HSE06 hybrid DFT run on intermetallic SrCa2Ir [Cmcm], (001) facet, t_film = 4.6 Å finished: electronic DOS in a window of about ±0.2 eV centered on the Fermi energy = 0.483 states/eV per atom
r2SCAN meta-GGA run on Pd8Zn2As (palladium zinc arsenide) [Immm], (001) facet, t_film = 13.2 Å finished: specific surface energy = 1.42 J/m²
r2SCAN meta-GGA run on Fe6SiGe2 [P-62m], (10-10) facet, t_film = 16.7 Å finished: specific surface energy = 1.69 J/m²
HSE06 hybrid DFT run on InMnVF6 (indium manganese vanadium fluoride) [P312], (11-20) facet, t_film = 11.0 Å finished: ionization potential = 6.38 eV
r2SCAN+rVV10 run on rock-salt titanium nitride [Fm-3m], Cr atom occupying a Ti lattice site, 1 out of 16 (remark: doubtful) finished: total spin magnetic moment of the cell = 2.753 μ_B
r2SCAN meta-GGA run on L12 Rh3Nb, (311) facet, t_film = 7.0 Å finished: specific surface energy = 2.91 J/m²
WC run on intermetallic HgTl, (110)-cut slab, ~11 Å thick (remark: doubtful) finished: electronic DOS in a window of about ±0.2 eV centered on the Fermi energy = 0.471 states/eV per atom
PET-MAD-S 1.6 (machine-learned potential) run on Au2Cu4Sn3Bi3 [P3m1], Pt substituting for Au (next to 6 Bi and 2 Cu), 1 in 6 finished: substitution energy E_sub = -0.74 eV
r2SCAN+D3(BJ) run on hexagonal GaTe [P63/mmc], Mn substituting for Ga, 1 in 16 finished: length of lattice vector a = 4.092 angstrom, lattice parameter c = 16.79 angstrom, average distance from the dopant site to its 4 nearest neighbors = 2.615 angstrom, per-atom volume change ΔV/V_0 = -0.131 %
r2SCAN meta-GGA run on Pt2Si3 (platinum silicide) [P63/mmc], (10-10) facet, t_film = 10.1 Å finished: electronic DOS in a window of about ±0.2 eV centered on the Fermi energy = 0.394 states/eV per atom
HSE03 run on 2H-tantalum diselenide [P63/mmc], O atom occupying a Se lattice site, 1 out of 16 (remark: doubtful: the cells may differ in a second way, such as a distortion that only some of them made, so their differences needn't come from the stated change) finished: electronic DOS in a window of about ±0.4 eV centered on the Fermi energy = 0.511 states/eV per atom
r2SCAN meta-GGA run on intermetallic Ta2Pd9Au [P4/mmm], neutral Ta vacancy, periodic cell with 24 atoms finished: electronic DOS in a window of about ±0.4 eV centered on the Fermi energy = 0.690 states/eV per atom
DFT-LDA run on FePSe [P21/c], neutral Fe vacancy, 48-atom cell, from the pure elements (remark: doubtful: it includes the strain energy of another functional's geometry) finished: E_f = 3.47 eV
r2SCAN meta-GGA run on CaCuF5 (calcium copper fluoride) [P-1] (remark: not the ground state) finished: electronic DOS in a window of about ±0.4 eV centered on the Fermi energy = 0.094 states/eV per atom, spin polarization near the Fermi level = 15.66 %, maximum local spin moment = 1.266 μ_B
rev-vdW-DF2 run on tritin tetroxide [P21/c], 2D sheet, 1L finished: ionization potential = 5.51 eV
r2SCAN+D3(BJ)-ATM run on CuBa2O2F [R-3m], neutral O vacancy, 42-atom cell, chemical potentials of the pure elements finished: E_f = 5.17 eV
DFT-LDA run on intermetallic TaMnFeSn [F-43m], (110) facet, t_film = 12.9 Å (remark: doubtful: it includes the strain energy of another functional's geometry) finished: specific surface energy = 3.03 J/m²
PBEsol+DMFT run on ZrWCoSi2 (zirconium tungsten cobalt silicide) [I-4m2], Nb atom occupying a W lattice site, 1 out of 5 finished: largest local d moment surviving at long times in the paramagnet = 0.591 μ_B, largest equal-time local magnetic moment of any d shell = 1.727 μ_B
HSE06 hybrid DFT run on Na3Mg2BiO6 (sodium magnesium bismuth oxide) [C2/m], neutral Bi-on-Mg antisite, 36-atom cell, chemical potentials of the pure elements (remark: doubtful: it includes the strain energy of another functional's geometry) finished: E_f = 5.96 eV
r2SCAN meta-GGA run on MnLi2TeO6 [C2], neutral O vacancy (site 3 of 3), periodic cell with 30 atoms finished: mean outward displacement of first-shell atoms from the defect site = 0.111 angstrom
HSE06 hybrid DFT run on intermetallic PtCu4 [I4/m], (001) facet, t_film = 7.4 Å finished: electronic DOS in a window of about ±0.2 eV centered on the Fermi energy = 0.222 states/eV per atom
rVV10 run on ordered PtSe1.6Te0.4 [P-1], S atom occupying a Se lattice site (site 1 of 4), 1 out of 16 finished: electronic DOS in a window of about ±0.4 eV centered on the Fermi energy = 0.336 states/eV per atom
DFT-LDA run on body-centered tetragonal gallium, (110) facet, t_film = 14.0 Å (remark: doubtful) finished: electronic DOS in a window of about ±0.2 eV centered on the Fermi energy = 0.446 states/eV per atom
PET-OMat-S (machine-learned potential) run on Nb3C2 (niobium carbide) [R-3c] finished: modulus of rigidity (Hill average) = 126.6 GPa, VRH Young's modulus = 323.6 GPa, c11 = 401.4 GPa, c12 = 144.8 GPa, c13 = 173.3 GPa, c33 = 400.9 GPa
SOGGA run on intermetallic La2PtPd5 [Pbam], neutral La-on-Pd antisite (site 1 of 3), 32-atom cell, chemical potentials of the pure elements (remark: doubtful: it includes the strain energy of another functional's geometry) finished: E_f = 0.48 eV
r2SCAN+rVV10 run on MgMn2O8 [P-3m1], sheet, 2 layers finished: calculated E_g (direct) = 1.923 eV
DFT (PBEsol) run on L12 Pt3Ag [Pm-3m], Si substituting for Ag, 1 in 8 finished: electronic DOS in a window of about ±0.4 eV centered on the Fermi energy = 0.843 states/eV per atom
HSE06 hybrid DFT run on Ga3AlMg2Ge2N8 [Cm] finished: strong optical absorption onset E_onset at 10 μm⁻¹ = 4.506 eV, optical reflectivity at a wavelength of 589 nm = 15.15 %, refractive index at a wavelength of 589 nm = 2.273, k (589 nm) = 0.057, refractive index at a wavelength of 193 nm = 2.628, k (193 nm) = 0.473
SevenNet-l3i5 (machine-learned potential) run on InBiS2 [C2/m] finished: bulk elastic modulus = 50 GPa
r2SCAN+rVV10 run on BaTiO3 [Amm2], As substituting for O (next to 2 Ti), 1 in 24 finished: total spin magnetic moment of the cell = 1 μ_B, maximum local spin moment = 0.396 μ_B
r2SCAN+rVV10 run on intermetallic Ni4AgAl5 [P4/mmm], (101) facet, t_film = 11.3 Å finished: electronic DOS in a window of about ±0.2 eV centered on the Fermi energy = 0.436 states/eV per atom
rVV10 run on PbCdBr2I2 [C2/m], sheet, 2 layers finished: E_vac − E_CBM = 4.21 eV